Calculated properties

short-circuited metal-ferroelectric-metal capacitor with (001)-oriented Pca21 Hf0.5Zr0.5O2 and TaC(110) electrodes, 8 cation planes thick, ordered alloy, rock-salt TaC strained to fit the film, abrupt single-domain model, polarization counted from cubic fluorite, at the interface that the polarization points toward by r2SCAN+rVV10 (remark: not checked against measurements; the film reconstructed here) => areal density of contacts between oxygen in the film and tantalum in the electrode 15.1 per nm², minimum distance between O in the film and Ta in the electrode 2.10 Å, average O(film)–Ta(electrode) bond length 2.17 Å, areal density of contacts between zirconium in the film and carbon in the electrode 6.3 per nm², minimum distance between Zr in the film and C in the electrode 2.17 Å, average Zr(film)–C(electrode) bond length 2.38 Å